Calculations on the reaction BH3(g) → BH2* + H* (dissociative adsorption) at two bonded surface atoms (bare C and bare C) on otherwise H-covered diamond(110) (1.07 nm² cell) with r2SCAN+rVV10 yield an interatomic distance of the newly created B-C bond in the reaction product of 1.58 Å and an interatomic distance of the newly created H-C bond in the reaction product of 1.09 Å.